Calculated properties

We ran PBEsol (partly with r²SCAN force constants) + T-matrix and Boltzmann transport on Ni at an interstitial site in boron nitride (BN) [F-43m] (charge +2, 2 unpaired electrons, no free-carrier scattering, 1e20 defects/cm³) (remark: the same calculation in r2SCAN missed its lab check on dopants that give free carriers; the defect's scattering is probably a little low; leaves out scattering by the defect's spin or reorientation; rough, as a distortion around the defect is nearly unstable) and found that its lattice thermal conductivity at room temperature with a boundary scattering length of 20 nm is 50.2 W m⁻¹ K⁻¹, its lattice thermal conductivity at room temperature with a boundary scattering length of 100 nm is 102 W m⁻¹ K⁻¹ and its lattice thermal conductivity at room temperature with a boundary scattering length of 1000 nm is 154 W m⁻¹ K⁻¹.

When Ga on C's site in 3C-SiC [F-43m] (charge -1, no free-carrier scattering) is calculated with PBEsol (partly with r²SCAN force constants) + T-matrix and Boltzmann transport (remark: the same calculation in r2SCAN missed its lab check on dopants that give free carriers; the defect's scattering is probably a little low; may not be converged in the phonon mesh; rough, as it's largely extrapolated to long waves), the phononic thermal conductivity at room temperature with 1 × 10²¹ defects per cubic centimetre is 72.5 W m⁻¹ K⁻¹.

When a substitutional O atom in carbon (C) [Fd-3m] (charge -1, 1 unpaired electron, no free-carrier scattering) is calculated with PBEsol (partly with r²SCAN force constants) + T-matrix and Boltzmann transport (remark: the same calculation in r2SCAN missed its lab check on dopants that give free carriers; leaves out scattering by the defect's spin or reorientation; rough, as its spin state depends on the k-points), the 300 K lattice thermal conductivity at a defect density of 1E17 cm-3 is 2300 W m⁻¹ K⁻¹, the κph (T = 300 K, n_def = 1 × 10¹⁸ cm⁻³) is 2170 W m⁻¹ K⁻¹, the lattice thermal conductivity at room temperature for a defect concentration of 1 × 10¹⁹ cm⁻³ is 1550 W m⁻¹ K⁻¹, the κph (T = 300 K, N_def = 1 × 10²⁰ cm⁻³) is 660 W m⁻¹ K⁻¹ and the phononic thermal conductivity at room temperature with 1 × 10²¹ defects per cubic centimetre is 237 W m⁻¹ K⁻¹.

We ran PBEsol (partly with r²SCAN force constants) + T-matrix and Boltzmann transport on S on O's site in β-Ga2O3 [C2/m] (threefold (two octahedral Ga neighbors) O site, neutral, 1e20 defects/cm³, averaged over directions) (remark: the same calculation in r2SCAN missed its lab check) and found that its lattice thermal conductivity at room temperature with a boundary scattering length of 20 nm is 5.41 W m⁻¹ K⁻¹, its lattice thermal conductivity at room temperature with a boundary scattering length of 100 nm is 8.71 W m⁻¹ K⁻¹ and its lattice thermal conductivity at room temperature with a boundary scattering length of 1000 nm is 13.1 W m⁻¹ K⁻¹.